Calculated properties

r2SCAN meta-GGA run on ZrNb13N (P4/nmm), (110) surface finished: surface energy = 2.18 J m-2
r2SCAN meta-GGA run on D019 Ti3In (P63/mmc), (30-31) surface finished: WF = 4.18 eV
r2SCAN meta-GGA run on Cd1 Hg1 Sn2 Sr4 (R3̄m, No. 166) finished: net magnetization = 0.00 μ_B/atom
r²SCAN+rVV10 run on Cd4BeTe5 (I-4m2) finished: net magnetization = 0.00 μ_B/atom
r²SCAN+rVV10 run on Ac2 Ag1 In1 (Fm3̄m, No. 225) finished: net magnetization = 0.00 μ_B/atom
r²SCAN+rVV10 run on Ag1 In5 Te8 (P4̄2m, No. 111) finished: cell volume per atom = 35.0 Å³/atom
r2SCAN meta-GGA run on Cr3 Na5 O6 (R3̄m, No. 166) finished: cell volume per atom = 12.4 Å³/atom
r2SCAN meta-GGA run on ThRu3B (Pm-3m) finished: calculated band gap = 0.00 eV
r2SCAN meta-GGA run on (010) Mg6 Pd3 Sn1 surface (C2/c, No. 15) finished: surface energy = 1.01 J m-2
r2SCAN meta-GGA run on N5 Sc1 Ti4 (I4/m, No. 87) finished: rigidity modulus = 193 GPa, Young modulus = 470 GPa
r2SCAN meta-GGA run on (101̄0) Bi2 Ca1 Mg4 Sn1 surface (P6₃/mmc, No. 194) finished: surface energy = 0.49 J m-2
BEEF-vdW run on F1 Ir3 Li4 (P6₃/mmc, No. 194), compare: mixture finished: energy of formation ΔEf at the BEEF-vdW level = -0.917 eV atom⁻¹, Bayesian error estimate for the energy of formation (BEEF-vdW) = 0.194 eV atom⁻¹, spread in the energy relative to the mixture of competing phases = 36 meV/atom, ensemble probability of stability against decomposition into its competing phases = 20 %
linear response in r²SCAN run on Al2 Nb1 Ti1 (P4/mmm, No. 123), spin-orbit: if heavy finished: r2SCAN electron-phonon coupling constant λ including any spin-orbit correction = 0.50
r2SCAN meta-GGA run on hafnium nitride (P6₃/mmc, No. 194) finished: transparency bandwidth above the lowest plasmon energy = 0.00 eV, width of the hyperbolic energy window = 0.00 eV, C* (CIE L*C*h) = 9, lightness index L* = 85, a* (+ red, − green) = 0.00, yellowness (b*) = 8
HSE06 hybrid DFT run on CuBeO2 (P42/mmc), temperature: 300 (remark: without scattering by spins) finished: largest eigenvalue of the κl tensor at 300 K (HSE06 + BTE) = 84.16 W m⁻¹ K⁻¹, mean phonon thermal conductivity κph at 300 K for isotopically pure material (Boltzmann transport, HSE06) = 74.33 W m⁻¹ K⁻¹, aa component of the lattice thermal conductivity tensor at 300 K (phonon Boltzmann equation, DFT-HSE06) = 84.16 W m⁻¹ K⁻¹, b-axis lattice thermal conductivity at 300 K (HSE06, phonon BTE) = 84.16 W m⁻¹ K⁻¹, HSE06 lattice thermal conductivity κ_lat in the c direction at 300 K from the phonon Boltzmann equation = 43.98 W m⁻¹ K⁻¹
a learned potential, at 300 K with vibrations, on a structure that the potential relaxed and DFT didn't run on Al1 Sc3 (P6₃/mmc, No. 194) finished: V(300 K) from an ML potential including phonons = 21.86 Å³/atom
r²SCAN+rVV10 run on KAgS (Pnma) finished: rigidity modulus = 6 GPa, Young modulus = 17 GPa
r2SCAN meta-GGA run on In6 Mg1 Te7 (R3̄, No. 148) finished: calculated band gap = 0.00 eV
r2SCAN meta-GGA run on marcasite-type nickel diantimonide finished: D_calc = 7.92 g/cm^3, formation energy ΔEcp relative to the most competing phases = -22 meV/atom, atomisation energy per atom = 3.44 eV atom⁻¹, density of states at the Fermi energy = 0.42 per eV per atom; vs lab value: density = 8.01 g/cm³ (marcasite, from X-ray cell)
HSE06, on the structure from r²SCAN+U, of the electrons alone, at long wavelengths run on F5 Fe1 Ga1 (C2/m, No. 12) finished: RI = 1.480, birefringence Δn = 0.013
r2SCAN meta-GGA run on Ge1 O6 Sn2 (P4₂/mnm, No. 136), temperature: 300 finished: lattice thermal conductivity along [001] at 300 K obtained by solving the BTE with r2SCAN force constants = 32.08 W m⁻¹ K⁻¹
r2SCAN meta-GGA run on cubic Laves phase LuCo2 (Fd-3m), no spin finished: D_calc = 11.61 g/cm^3, atomisation energy per atom = 4.59 eV atom⁻¹, density of states at the Fermi energy = 0.984 per eV per atom
derived from AMSET without the carriers' screening of phonons (r²SCAN's bands fitted to HSE06's, with spin-orbit coupling), and from the phonons' Boltzmann equation (r²SCAN+rVV10) run on NaMgAs (P4/nmm), temperature: 300 finished: peak p-type ZT at 900 K with the lattice thermal conductivity scaled from 300 K = 0.81
r2SCAN meta-GGA run on TiBeSi (P63/mmc) finished: intrinsic resistivity at 300 K = 13.2 uOhm cm